Computed values

Q: What does DFT-PBEsol give for orthorhombic In₂Ga₂NAs₃ (Pmm2)?
A: The density of states within about 0.4 eV of the Fermi level is 0.074 states/eV per atom.

Task: estimate the DFT-HSE06 result for monoclinic La₂CrO₆(001) surface (C2/c) (8.0 Å thin film).
Answer: electron affinity 2.37 eV

Task: estimate the DFT-r2SCAN result for the (101̄1) surface of rhombohedral V₂S₃ (divanadium trisulfide) (R3̄c) (9.3 Å thin film).
Answer: density of states within about 0.2 eV of the Fermi level 0.666 states/eV per atom

Task: estimate the DFT-PBEsol result for monoclinic Ag₂CdSnS₃Se (Cm).
Answer: formation energy -0.34 eV per atom